Calculated properties

crystal & space group & theory & remark & formation energy referenced to the Pmn21 phases of LaAlSe2 and LaAlS2 [meV/atom] \\
\hline
ordered LaAlSe1.5S0.5 & No. 6 & DFT-PBEsol & doubtful: the cell and its end members may not have kept one structure & 7.890 \\
AlLaSeS & No. 6 & DFT-HSE06 & doubtful: the cell and its end members may not have kept one structure & 13.11 \\